Hf4Zr2Mo2ON (space group I4/mmm), spin-orbit: if heavy
functional: Eliashberg theory (on r2SCAN's linear response, with PBEsol's spin-orbit correction)
superconducting critical temperature Tc (isotropic Migdal–Eliashberg, r2SCAN, with any spin–orbit coupling correction): 15.2 K
superconducting transition temperature from anisotropic Eliashberg theory in r2SCAN, including any correction for spin-orbit coupling: 16.0 K
EPC constant λ: 1.69
electron-phonon-coupling-weighted log-average phonon energy: 10.1 meV
Sommerfeld constant from r2SCAN with any spin-orbit coupling correction included: 59.49 mJ/(mol K²)
London magnetic penetration depth of the defect-free crystal (r2SCAN plus any SOC correction): 72 nm

NbTi3C2N2 (space group R-3m, #166), spin-orbit: if heavy
functional: isotropic Eliashberg theory in r2SCAN
superconducting critical temperature Tc (isotropic Migdal–Eliashberg, r2SCAN, with any spin–orbit coupling correction): 8.6 K

Tc2VSi (space group P4/mmm, #123), spin-orbit: if heavy
functional: isotropic Eliashberg theory in r2SCAN
superconducting critical temperature Tc (isotropic Migdal–Eliashberg, r2SCAN, with any spin–orbit coupling correction): 1.5 K

Li4C4Bi (space group R-3m, #166), spin-orbit: if heavy
functional: Eliashberg theory (on r2SCAN's linear response, with PBEsol's spin-orbit correction)
superconducting critical temperature Tc (isotropic Migdal–Eliashberg, r2SCAN, with any spin–orbit coupling correction): 1.1 K
superconducting transition temperature from anisotropic Eliashberg theory in r2SCAN, including any correction for spin-orbit coupling: 1.1 K
EPC constant λ: 0.42
electron-phonon-coupling-weighted log-average phonon energy: 59.9 meV
Sommerfeld constant from r2SCAN with any spin-orbit coupling correction included: 2.68 mJ/(mol K²)
London magnetic penetration depth of the defect-free crystal (r2SCAN plus any SOC correction): 68 nm

Be2ScB (space group Cmcm, #63), spin-orbit: if heavy
functional: isotropic Eliashberg theory in r2SCAN
superconducting critical temperature Tc (isotropic Migdal–Eliashberg, r2SCAN, with any spin–orbit coupling correction): 3.0 K

Sc4GeS3 (space group I4/mmm, #139)
functional: isotropic Eliashberg theory in r2SCAN
superconducting critical temperature Tc (isotropic Migdal–Eliashberg, r2SCAN, with any spin–orbit coupling correction): 0.0 K

RhRu2TcB4 (space group P-6m2, #187), spin-orbit: if heavy
functional: isotropic Eliashberg theory in r2SCAN
superconducting critical temperature Tc (isotropic Migdal–Eliashberg, r2SCAN, with any spin–orbit coupling correction): 0.0 K

V2TiC3 (space group Immm, #71), spin-orbit: if heavy
functional: isotropic Eliashberg theory in r2SCAN
superconducting critical temperature Tc (isotropic Migdal–Eliashberg, r2SCAN, with any spin–orbit coupling correction): 9.0 K

LiB2C2 (space group Pnnm, #58), spin-orbit: if heavy
functional: isotropic Eliashberg theory in r2SCAN
superconducting critical temperature Tc (isotropic Migdal–Eliashberg, r2SCAN, with any spin–orbit coupling correction): 20.5 K

Zn2Pt5Ti (space group P4/mmm, #123), spin-orbit: if heavy
functional: Eliashberg theory (on r2SCAN's linear response, with PBEsol's spin-orbit correction)
superconducting critical temperature Tc (isotropic Migdal–Eliashberg, r2SCAN, with any spin–orbit coupling correction): 0.0 K
superconducting transition temperature from anisotropic Eliashberg theory in r2SCAN, including any correction for spin-orbit coupling: 0.0 K
EPC constant λ (r2SCAN, SOC-corrected where applicable): 0.24
logarithmic moment ω_log of the Eliashberg spectral function at the r2SCAN level, after any spin-orbit correction: 10.4 meV
Sommerfeld constant from r2SCAN with any spin-orbit coupling correction included: 5.14 mJ/(mol K²)
electron–phonon coupling constant times mean square phonon energy: 42 meV²

beta-LiAl (space group Fd-3m), spin-orbit: if heavy
functional: isotropic Eliashberg theory in r2SCAN
superconducting critical temperature Tc (isotropic Migdal–Eliashberg, r2SCAN, with any spin–orbit coupling correction): 0.0 K

MgLi (space group Fd-3m, #227), spin-orbit: if heavy
functional: isotropic Eliashberg theory in r2SCAN
superconducting critical temperature Tc (isotropic Migdal–Eliashberg, r2SCAN, with any spin–orbit coupling correction): 0.0 K